Simulation summary

According to r²SCAN on HSE06 geometries, a substitutional Tc atom (TcC) in diamond (C) (charge 0, spin 1/2, about D2d symmetry, nucleus: C with 4 C at 1.50 to 1.56 Å, 2.59 Å from the atom with the most spin, mean of 8 alike) (remark: in a test radical the isotropic part was over 25% off the all-electron value) has an isotropic HFCC for ¹³C of 9.21 MHz and a ¹³C anisotropic hyperfine parameter b (A∥ = a + 2b) of 1.47 MHz.
According to RPBE//rev-vdW-DF2, adsorbed CH₃OH on Me-amd-precovered (3.1 nm⁻²) Ru(0001) (1.59 nm² cell, Me-amd: N,N'-dimethylacetamidinate) (remark: the same calculation in rev-vdW-DF2 missed its lab check on clean surfaces) has an adsorption energy, with more negative values meaning stronger binding of 0.12 eV.
At the DFT-r2SCAN level, the 11 O atoms (those within 4 Å of the defect) at an O vacancy (charge 0; the missing O was bonded to 4 Zn; nearest metals Zn at 1.4 Å, Zn at 1.6 Å, Zn at 1.7 Å, Zn at 2.3 Å and Zn at 3.1 Å) in amorphous indium zinc oxide with an atomic In:Zn ratio of 1:2 (remark: not checked against measurements; a learned potential made the glass) shows an initial-state ⟨EB(defect) − EB(no defect)⟩ for the O 1s level of the same atoms of 0.07 eV.
At the RPBE//rev-vdW-DF2 level, the reaction N(CH3)2* → CH3NCH2* + H* on Co/Si-terminated CoSi(100) precovered with 12.8 Si per nm² (1.17 nm² cell) (remark: the surface itself rearranges; the barrier may be too high, as the path starts above the reactants' lowest state) shows an activation barrier for the back reaction starting from separately adsorbed products of 1.32 eV.
At the transition-state theory on r²SCAN+rVV10 level, the reaction SiCl4(g) → SiCl3* + Cl* (dissociative adsorption; SiCl3 goes to the Si rest atom and Cl to the Si adatom) at an adatom and the nearest rest atom (bare Si and bare Si) on clean Si(111)-2×2 with adatoms (1.54 nm² cell) (remark: this method missed its lab check on barriers; the saddle may be that of another motion) shows a decadic logarithm of the rate of passage over the barrier (s⁻¹ per empty site) starting from gas at 1 Torr and 400 °C of 1.8, a decadic logarithm of the rate of passage over the barrier (s⁻¹ per empty site) starting from gas at 1 Torr and 600 °C of 1.8, a decadic logarithm of the rate of passage over the barrier (s⁻¹ per empty site) starting from gas at 1 Torr and 800 °C of 1.8, a decadic logarithm of the rate of passage over the barrier (s⁻¹ per empty site) starting from gas at 1 Torr and 1000 °C of 1.8, a log10(k/s⁻¹) from the adsorbed state at 400 °C of 9.1 and a log10(k/s⁻¹) from the adsorbed state at 600 °C of 9.7.
At the optB88-vdW//rev-vdW-DF2 level, the reaction CO2* → CO* + O* on Sc/Si-terminated ScSi(010) (axes c < a < b) (remark: the same calculation in rev-vdW-DF2 missed its lab check; the saddle has no imaginary mode on a rigid slab) shows a forward activation barrier from the adsorbed reactant of 0.83 eV and a TS energy vs. gas-phase reactant of -1.57 eV.
At the transition-state theory with Eckart tunneling on r²SCAN-D4//ωB97X-D3(BJ) level, the gas-phase protolysis MoCl5 + CH3CH2OH → Mo(CH3CH2O)Cl4 + HCl (remark: the same calculation in ωB97M-V missed its lab check on rates) shows a base-10 logarithm of the limiting high-pressure rate constant k∞ in cm³ molecule⁻¹ s⁻¹ at 100 °C of -13.2, a base-10 logarithm of the limiting high-pressure rate constant k∞ in cm³ molecule⁻¹ s⁻¹ at 200 °C of -13.6, a base-10 logarithm of the limiting high-pressure rate constant k∞ in cm³ molecule⁻¹ s⁻¹ at 300 °C of -13.8 and a base-10 logarithm of the limiting high-pressure rate constant k∞ in cm³ molecule⁻¹ s⁻¹ at 400 °C of -14.0.
At the spin-polarized r²SCAN+rVV10 on geometries relaxed without spin level, a shorted capacitor of tetragonal (P4mm) PbZr0.5Ti0.5O3 (001) between Pd(001) electrodes (16 cation planes thick, ending in (Zr,Ti)O2 below and PbO above, ordered alloy, fcc Pd strained to fit the film, single domain, polarized away from the top interface) (remark: the same calculation in HSE06 missed its lab check; an interface reacted) shows an n-type Schottky barrier with polarisation pointing away from the interface of 1.75 eV, an electron SBH at the interface on the head side of the polarization vector of 0.54 eV, a hole injection barrier at the electrode from which the polarization points away of 1.06 eV and a hole Schottky barrier height with polarization pointing toward the interface of 2.27 eV.
At the LAK on r²SCAN geometries level, a Ga atom (bonded to 4 O; 2.88 Å from the defect) at an O vacancy holding one H (charge -1; as H on metal; the missing O was bonded to 3 Ga; nearest metals Ga at 1.6 Å, In at 2.2 Å, Ga at 2.3 Å, Ga at 2.9 Å and Ga at 3.4 Å) in amorphous indium gallium oxide with an atomic In:Ga ratio of 1:2 (remark: such values missed their lab check; a learned potential made the glass; metals trap two of the electrons, and in HSE06 such forms are almost never as stable as charge +1) shows a quadrupole interaction constant C_Q of the ⁷¹Ga nucleus of 14.8 MHz.
At the PBEsol on r²SCAN geometries level, a substitutional Os atom (OsW) in W (Im-3m) (remark: not checked against measurements) shows a dissolution energy of Os, referenced to bulk Os of 0.81 eV.
According to DFT-HSE06, Sn on Y's site in cubic Y2O3 (Ia-3) (charge -2, spin 1/2, on the Y site with 6 O at a mean 2.28 Å, about C3 symmetry, nucleus: O with 3 Y at 2.18 to 2.29 Å and 1 Sn at 2.39 Å, 2.39 Å from the atom with the most spin, mean of 3 alike) (remark: this charge is never the stable one) has an isotropic part of the ¹⁷O hyperfine tensor of 0.11 MHz, an anisotropic ¹⁷O hyperfine coupling constant b (A∥ = a + 2b) of -3.52 MHz, a CQ(¹⁷O) of -1.64 MHz, an EFG asymmetry (Vxx − Vyy)/Vzz of 0.45, a Voronoi spin population of the atom of 0.031 electrons and an atomic p spin population ρp (PAW sphere) of 0.012 electrons.
At the HSE06 on r²SCAN geometries level, MgZnO2 (Pmc21) with Ce on 12.5% of the Zn sites (2.6×10²¹ cm⁻³) (ordered alloy, periodic array of neutral dopants, at the undoped r2SCAN lattice, no spin-orbit coupling) (remark: not checked against measurements) shows a change in VBM energy due to doping, with the host atom cores as reference of -0.144 eV, a Bloch spectral weight of the VB edge of 85 %, a projection of the VBM state onto Ce of 0.3 %, a ΔEC on doping (host-core aligned) of -0.178 eV, a Bloch character retained by the conduction band edge of 86 % and a fraction of the conduction band edge state on cerium of 4.6 %.
At the ωB97M-V/SMD//B3LYP-D4 with no outer waters level, the [Ir(C₃H₄N₂)(H₂O)₅]³⁺ complex in water (octahedral, singlet, ligand bound by 1 ring N, protonated at ring N; ligand, in any protonation state: pyrazole) shows a q_IAO(Ir) of 1.37 e, an intrinsic atomic orbital charge on the pyrazole ligand of 0.35 e, an average net charge per water ligand from IAO population analysis of 0.26 e and a charge of the most positive hydrogen atom in the intrinsic atomic orbital basis of 0.459 e.
At the transition-state theory on rev-vdW-DF2//r²SCAN+rVV10 level, the reaction O-H* + O-Ta(OEt)4* → (O)2Ta(OEt)3* + EtOH (later ligand exchange; following O-H* + Ta(OEt)5 → O-Ta(OEt)4* + EtOH; the grafted Ta is bonded to one O and one OH of the surface) on amorphous SiO2 with 4.1 OH per nm² (1.45 nm² cell) (remark: r2SCAN+rVV10 missed its lab check on barriers; one patch of a glass that a learned potential made; the products lie above the transition state) shows a common logarithm of the barrier-crossing rate coefficient in s⁻¹ at 100 °C of 9.8, a common logarithm of the barrier-crossing rate coefficient in s⁻¹ at 200 °C of 10.5, a common logarithm of the barrier-crossing rate coefficient in s⁻¹ at 300 °C of 11.0 and a common logarithm of the barrier-crossing rate coefficient in s⁻¹ at 400 °C of 11.3.
According to DFT-HSE06, an extra F atom at an interstitial site in an m-ZrO₂(010) stack between TiN(001) electrodes, O-enriched by 5.5 per nm² (2.4 Å inside the electrode from interface 1, 9.2×10¹³ per cm²) (remark: one site in one model; the defect moves or rebonds away from this site) has a Q_Bader(F) of -0.88 e.
At the r²SCAN+rVV10 level, an adsorbed zinc cluster of 4 atoms on clean TaC(100) (lowest heaped or upright form) shows a shortest Zn-Zn distance in the cluster of 2.44 angstrom, a shortest distance to a surface C atom of 2.08 angstrom, a net Bader charge of the cluster of 0.01 e, a ms of the cluster (Hirshfeld, net) of 0.0 Bohr magnetons and an adhesion energy relative to the free cluster frozen in its supported geometry (positive = bound) of 2.93 eV.
At the G0W0@ωB97X-D3(BJ)//ωB97X-D3(BJ) level, gaseous Al(NCO) (name: (isocyanato)aluminium) shows a binding energy of the occupied level numbered 1 from the HOMO, degenerate sets counted once of 9.4 eV.
At the RPBE//rev-vdW-DF2 level, the reaction Rh(C2H4)2(acac)* → Rh(CH3C(O)CHC(CH2)O)(C2H4)2* + H* on Rh(111) precovered with 5.7 NH per nm² (1.57 nm² cell, acac: acetylacetonate) (remark: the barrier may be far too high, as the path may not begin at the reactant's lowest pose; the reactant is unbound in this method, so this means little) shows a forward activation barrier from the adsorbed reactant of 2.97 eV.
At the TASK level, an O vacancy with 2 H atoms added near the interface between amorphous SiO₂ and β-Ga₂O₃(-201) (1.0 Å into the β-Ga2O3 from interface 1) (remark: one site in one model; a metastable level in HSE06; the same calculation in HSE06 missed its lab check) shows a defect transition energy (+1/0) measured upward from the top of the β-Ga₂O₃ valence band of 2.70 eV.
According to r²SCAN with HSE06 band edges, Fe on Ga's site in Ga3AlP4 (P-43m) (an ordered alloy, in the growth that favours it most, with chemical potentials relative to the elements of -0.09 eV for Fe and -0.25 eV for Ga) (remark: not checked against measurements) has a formation energy at the VBM for charge state +2 of 2.41 eV, a formation energy at the VBM for charge state 0 of 1.49 eV, a formation energy at the VBM for charge state -1 of 2.54 eV, a formation energy at the VBM for charge state -2 of 4.66 eV and a formation energy for EF in the middle of the band gap of 1.40 eV.
According to r²SCAN+rVV10, antipolar orthorhombic (Pbca) Hf0.5Zr0.5O2 with Y on 6.25% of the cation sites and Ta on 6.25% of the cation sites (clamped to the polar phase's (001) plane at 0% biaxial strain, in its own lowest orientation, one quasi-random Hf14Zr14Y2Ta2O64 cell) (remark: not checked against measurements) has a min(apc, bpc, cpc) of 5.026 angstrom, a median of the three pseudocubic lattice parameters of 5.050 angstrom and a longest pseudocubic lattice parameter of 5.255 angstrom.
At the harmonic transition-state theory on rev-vdW-DF2 level, the reaction Ni(EtCp)2* → Ni(EtCp)* + (EtCp)* on Ni/Si-terminated NiSi(111) precovered with 3.9 I per nm² (1.54 nm² cell) (remark: this method missed its lab check on clean surfaces' barriers; the barrier may be too high, as the path starts above the reactants' lowest state; may be too fast, as any rise to the separated fragments isn't counted) shows a 200 °C forward rate constant, log10(k/s⁻¹) of -2.5, a 300 °C forward rate constant, log10(k/s⁻¹) of 0.1 and a 400 °C forward rate constant, log10(k/s⁻¹) of 2.0.
At the r²SCAN-D4/SMD//B3LYP-D4 level, the Al-N bond-breaking step in wet etching of AlN (modeled by the Al(OH)₂(H₂O)-NH₂ cluster) by liquid water (3 further explicit waters, in pure water, hydrolysis) (remark: this method missed its lab check; the metal has fewer neighbors than in many solids, so may react far more easily than its film; the metal may hold too few waters; ωB97M-V's barriers on metals are below measured ones) shows an activation free energy at 25 °C (largest rise from the reactants or any earlier minimum) of 27.2 kJ/mol and a per-bond log10 TST rate (rate in s⁻¹) in water alone at T = 25 °C of 8.0.
At the DFT-HSE06 level, N substituting for O (NO) in rhombohedral BaTiO₃ (R3m) shows a shortest N–O separation, defect charge +5 of 1.22 angstrom, a magnitude of the N displacement from its lattice site for defect charge +5 of 1.05 angstrom, a shortest N–O separation, defect charge +4 of 1.30 angstrom, a magnitude of the N displacement from its lattice site for defect charge +4 of 1.60 angstrom, a shortest N–O separation, defect charge +3 of 1.41 angstrom and a magnitude of the N displacement from its lattice site for defect charge +3 of 1.47 angstrom.
According to PBEsol ΔSCF on r²SCAN+rVV10 geometries, a C atom (in C8H17Cu2N2; bonded to H, N and 2 C; one of 2 alike) of the adsorbed product of the step O-H* + [Cu(iPr-amd)]2 → O-Cu2(iPr-amd)* + HiPr-amd (iPr-amd = N,N'-diisopropylacetamidinato) on hydroxylated α-Al₂O₃ (0001) facet with bridge-bonded OH at a surface concentration of 15.3/nm² (coverage 0.73 per nm²) (remark: not checked against measurements; the product may have lower forms) has a core-level C 1s binding-energy shift (relative to C bonded to H, N and 2 C in gaseous [Cu(iPr-amd)]2) of -0.56 eV.
According to r²SCAN+rVV10, a slab model of the orthorhombic Pbcn Hf₀.₅Zr₀.₅O₂ (111) surface (free-standing, 5 cation layers) (indexed on a 4.9 × 5.7 × 5.2 Å cell, Hf and Zr in alternate planes, with 2 × (O replaced by NH) on each face per 48 Å² cell) (remark: not checked against measurements; it may have no barrier to the lower form; sensitive to the arrangement of H; only metastable) has an avg. N bond length (N CN = 3, lower-E_vac side) of 2.09 angstrom, a mean net Bader charge of N with 3 nearest-neighbor cations at the face with the lower E_vac of -1.70 e, an avg. bond length of NH₂ bound to 2 cations (lower-E_vac face) of 2.28 angstrom, an average Bader charge of NH₂ bridging 2 cations on the termination with the lower vacuum level of -0.62 e, an avg. O bond length (O CN = 2, lower-E_vac side) of 1.99 angstrom and a mean net Bader charge of O with 2 nearest-neighbor cations at the face with the lower E_vac of -1.29 e.
According to HSE06 on r²SCAN geometries, an O atom (bonded to 1 In and 2 Ga at 1.81 to 2.18 Å) in amorphous multicomponent oxide with In, Ga and Zn cations in a mole ratio of 1:2:1 (defect-free, quenched sample 6) (remark: such values missed their lab check; a learned potential made the glass) has an oxygen-17 quadrupolar coupling C_Q of 5.02 MHz.
At the r²SCAN ΔSCF on r²SCAN+rVV10 geometries level, a W atom (bonded to 6 F, and to O of the surface) of intact adsorbed WF6 on bare monoclinic-phase ZrO₂ (-111) substrate (coverage 0.75 per nm²) (remark: not checked against measurements; at best metastable, as a reacted form is lower; less sure, as electrons probably drifted into a level that the hole pulls down; less sure for a transition metal in a compound) shows a W 4f7/2 core-level shift with respect to W bound to 6 F atoms in gaseous WF₆ of -3.19 eV and an electronic relaxation part of the tungsten 4f7/2 XPS shift, referenced to W attached to 6 F in WF₆ vapour of -2.32 eV.
According to LAK on r²SCAN geometries, a Zn atom (bonded to 4 O; 2.11 Å from the defect) at an O vacancy with one H 4.0 Å away (charge -1; as H on metal; the missing O was bonded to 2 Ga and 2 Zn; the metals nearest to the vacant site are Ga at 1.3 Å, Zn at 1.8 Å, Zn at 2.1 Å, Zn at 3.2 Å and Zn at 3.4 Å) in amorphous gallium zinc oxide with an atomic Ga:Zn ratio of 1:1 (remark: such values missed their lab check; a learned potential made the glass; metals trap two of the electrons) has a zinc-67 quadrupolar coupling C_Q of -16.8 MHz.
According to HSE06 on r²SCAN+rVV10 geometries, a bilayer of H-MoSTe (Te-Mo-S from the bottom) on H-MoSTe (S-Mo-Te from the bottom) in AbA CbC stacking (sites lettered from the bottom, anions in capitals) (remark: not checked against measurements) has a theoretical band gap of 1.44 eV.
At the B3LYP-D4/C-PCM level, the first transition state in the aqueous cleavage of the Si-N bond of Si(CH2SiH3)(OH)2-NHSiH3 (a cluster model of SiCN) by OH⁻ with N(CH3)4⁺ (3 further explicit waters, etchant at 1 mol/L, its parts already together, associative path; at this point: Si-O forms) shows a r(Si–N_leaving) of 1.725 angstrom, an imaginary-mode frequency νi (magnitude) of 133 cm^-1, a Si···O distance for the bond being formed of 2.457 angstrom and an entering group–reaction centre–leaving group angle of 80 °.
According to LC-ωPBE-D3(BJ)/SMD//B3LYP-D4, the aqueous oxidation of the Si-H bond of Si(SiH3)3-H (a cluster model of silicon) by HO2⁻ (2 further explicit waters, etchant at 1 mol/L, multistep oxidation) (remark: this method missed its lab check) has a complexation free energy at 25 °C (reactant complex minus separated reactants) of 34.4 kJ/mol, a G_rel of the 1st TS (forming Si–O bond, 25 °C, zero at separated reactants) of 42.2 kJ/mol, a G_rel of the intermediate (adduct, 25 °C, separated reactants as reference) of 42.3 kJ/mol, a Gibbs free energy change from the separate reactants to transition state 2 (O–H bond formation, Si–H and O–O bond rupture, H transfer) at 25 °C of 127.2 kJ/mol and a Gibbs energy ΔG of the post-reactive complex relative to the reactants at infinite separation (25 °C) of -403.1 kJ/mol.